DFT results

formula & symmetry & theory & density of states within about 0.2 eV of the Fermi energy [states/eV per atom] & avg. Fermi velocity v$_{F}$ [10⁵ m/s] \\
\hline
SrLaAgAl & F-43m & vdW-DF-cx & 0.722 & 4.147 \\